Y4O4S3 (Amm2) by a fit to the RPA's screening (on r2SCAN's bands) -> inverse screening length 1.35 Å⁻¹
BiZn2O6P (Pnma, No. 62) by a fit to the RPA's screening (on r2SCAN's bands) -> inverse screening length 1.40 Å⁻¹
BeCaNaSi2O6F (P212121, No. 19) by a fit to the RPA's screening (on r2SCAN's bands) -> inverse screening length 1.41 Å⁻¹
La3Zn3Ge2SbO14 (P321) by a fit to the RPA's screening (on r2SCAN's bands) -> inverse screening length 1.40 Å⁻¹
VTlO3 (Pbcm, No. 57) by a fit to the RPA's screening (on r2SCAN's bands) -> inverse screening length 1.28 Å⁻¹
zinc-blende CdS (F-43m, No. 216) by a fit to the RPA's screening (on r2SCAN's bands) -> inverse screening length 1.23 Å⁻¹
H-LaBO3 by a fit to the RPA's screening (on r2SCAN's bands) -> inverse screening length 1.43 Å⁻¹
C5N6 (P3221, No. 154) by a fit to the RPA's screening (on r2SCAN's bands) -> inverse screening length 1.27 Å⁻¹